{"formula": "LiO2Cl", "sg": "C2/c", "xc": "MACE-MPA-0 (machine-learned potential)", "Hill shear modulus [GPa]": 16.93, "aggregate Young's modulus Y (VRH) [GPa]": 43.73, "Voigt-Reuss-Hill Poisson ratio ν_VRH": 0.292, "polycrystalline longitudinal sound velocity [km s⁻¹]": 4.853, "transverse wave speed c_T in a polycrystalline solid [km s⁻¹]": 2.631, "θ_D from elastic constants [K]": 375.4}
{"formula": "Ti4ZrC4", "sg": "I4/m", "xc": "MACE-MPA-0 (machine-learned potential)", "Hill shear modulus [GPa]": 142.4, "aggregate Young's modulus Y (VRH) [GPa]": 349.9, "elastic stiffness constant C11 [GPa]": 404.8, "elastic stiffness constant C12 [GPa]": 110.7, "elastic stiffness constant C13 [GPa]": 108.3, "elastic stiffness constant C33 [GPa]": 476.3}
{"formula": "Ge2Sn3", "sg": "R3m", "xc": "PBEsol", "Hill shear modulus [GPa]": 25.36, "aggregate Young's modulus Y (VRH) [GPa]": 64.94, "elastic stiffness constant C11 [GPa]": 84.87, "elastic stiffness constant C12 [GPa]": 34.44, "elastic stiffness constant C13 [GPa]": 28.08, "elastic stiffness constant C33 [GPa]": 92.06}
{"formula": "InAl4P2As3", "sg": "R3m", "xc": "PET-OMat-S (machine-learned potential)", "Hill shear modulus [GPa]": 37.87, "aggregate Young's modulus Y (VRH) [GPa]": 95.65, "elastic stiffness constant C11 [GPa]": 122.9, "elastic stiffness constant C12 [GPa]": 41.66, "elastic stiffness constant C13 [GPa]": 34.75, "elastic stiffness constant C33 [GPa]": 137.0}
{"formula": "TiMo3Ru4", "sg": "P-6m2", "xc": "MACE-MPA-0 (machine-learned potential)", "Hill shear modulus [GPa]": 48.13, "aggregate Young's modulus Y (VRH) [GPa]": 134.9, "elastic stiffness constant C11 [GPa]": 293.1, "elastic stiffness constant C12 [GPa]": 193.4, "elastic stiffness constant C13 [GPa]": 174.2, "elastic stiffness constant C33 [GPa]": 387.9}
{"formula": "Sr2IrPtGe6", "sg": "Amm2", "xc": "PET-MAD-S 1.6 (machine-learned potential)", "Hill shear modulus [GPa]": 34.42, "aggregate Young's modulus Y (VRH) [GPa]": 90.48, "highest phonon frequency at q = 0 for the cell used in the calculation [cm-1]": 239.3, "ΔH_mix relative to SrIrGe3 (I4mm) and SrPtGe3 (I4mm) [meV atom⁻¹]": -4.008, "Voigt-Reuss-Hill Poisson ratio ν_VRH": 0.314, "polycrystalline longitudinal sound velocity [km s⁻¹]": 3.958}
{"formula": "HfZrRu2Sb2", "sg": "P-4m2", "xc": "MACE-MPA-0 (machine-learned potential)", "Hill shear modulus [GPa]": 19.80, "aggregate Young's modulus Y (VRH) [GPa]": 56.85, "elastic stiffness constant C11 [GPa]": 175.7, "elastic stiffness constant C12 [GPa]": 166.2, "elastic stiffness constant C13 [GPa]": 98.47, "elastic stiffness constant C33 [GPa]": 245.9}
{"formula": "Ga7PAs5Sb", "sg": "R3m", "xc": "PET-OMat-S (machine-learned potential)", "Hill shear modulus [GPa]": 36.36, "aggregate Young's modulus Y (VRH) [GPa]": 90.19, "elastic stiffness constant C11 [GPa]": 110.8, "elastic stiffness constant C12 [GPa]": 33.67, "elastic stiffness constant C13 [GPa]": 27.60, "elastic stiffness constant C33 [GPa]": 121.4}
{"formula": "AsSb3Se4Te2", "sg": "Pm", "xc": "PET-OMat-S+D3(BJ) (machine-learned potential)", "Hill shear modulus [GPa]": 18.06, "aggregate Young's modulus Y (VRH) [GPa]": 46.24, "Voigt-Reuss-Hill Poisson ratio ν_VRH": 0.280}
{"formula": "KSbTe2", "sg": "C2/c", "xc": "PBEsol", "Hill shear modulus [GPa]": 5.47, "aggregate Young's modulus Y (VRH) [GPa]": 14.23, "Voigt-Reuss-Hill Poisson ratio ν_VRH": 0.301, "polycrystalline longitudinal sound velocity [km s⁻¹]": 2.065, "transverse wave speed c_T in a polycrystalline solid [km s⁻¹]": 1.101}
{"formula": "BeTe", "sg": "Cmc21", "xc": "r2SCAN", "Hill shear modulus [GPa]": 42.20, "aggregate Young's modulus Y (VRH) [GPa]": 102.4, "highest phonon frequency at q = 0 for the cell used in the calculation [cm-1]": 520.3, "Voigt-Reuss-Hill Poisson ratio ν_VRH": 0.213, "polycrystalline longitudinal sound velocity [km s⁻¹]": 4.813, "transverse wave speed c_T in a polycrystalline solid [km s⁻¹]": 2.906}
{"formula": "MgCdGe2Bi2As2", "sg": "C2", "xc": "PET-OMat-S (machine-learned potential)", "Hill shear modulus [GPa]": 13.86, "aggregate Young's modulus Y (VRH) [GPa]": 37.10, "highest phonon frequency at q = 0 for the cell used in the calculation [cm-1]": 268.4, "ΔH_mix relative to MgCdGe2As4 (I-4) and MgCdGe2Bi4 (I-4) [meV atom⁻¹]": 25.54, "Voigt-Reuss-Hill Poisson ratio ν_VRH": 0.339, "polycrystalline longitudinal sound velocity [km s⁻¹]": 3.133}
{"formula": "FrNaCuPo2", "sg": "I-4m2", "xc": "PET-MAD-S 1.6 (machine-learned potential)", "remark": "doubtful: it relaxed to a cell whose proportions differ from the given one's by over 8%", "Hill shear modulus [GPa]": 6.03, "aggregate Young's modulus Y (VRH) [GPa]": 16.64, "elastic stiffness constant C11 [GPa]": 34.05, "elastic stiffness constant C12 [GPa]": 16.80, "elastic stiffness constant C13 [GPa]": 20.30, "elastic stiffness constant C33 [GPa]": 24.50}
{"formula": "VZrCN", "sg": "P4/nmm", "xc": "MACE-MPA-0 (machine-learned potential)", "Hill shear modulus [GPa]": 124.6, "aggregate Young's modulus Y (VRH) [GPa]": 322.5, "elastic stiffness constant C11 [GPa]": 481.8, "elastic stiffness constant C12 [GPa]": 201.6, "elastic stiffness constant C13 [GPa]": 150.1, "elastic stiffness constant C33 [GPa]": 399.2}
{"formula": "Y2TiNbGe2", "sg": "P-4m2", "xc": "PET-OMat-S (machine-learned potential)", "Hill shear modulus [GPa]": 43.41, "aggregate Young's modulus Y (VRH) [GPa]": 111.5, "elastic stiffness constant C11 [GPa]": 122.6, "elastic stiffness constant C12 [GPa]": 88.54, "elastic stiffness constant C13 [GPa]": 50.64, "elastic stiffness constant C33 [GPa]": 151.9}
{"formula": "Cd2VO4", "sg": "C2/m", "xc": "MACE-MPA-0 (machine-learned potential)", "Hill shear modulus [GPa]": 33.42, "aggregate Young's modulus Y (VRH) [GPa]": 90.93, "highest phonon frequency at q = 0 for the cell used in the calculation [cm-1]": 683.1, "Voigt-Reuss-Hill Poisson ratio ν_VRH": 0.360, "polycrystalline longitudinal sound velocity [km s⁻¹]": 5.157, "transverse wave speed c_T in a polycrystalline solid [km s⁻¹]": 2.411}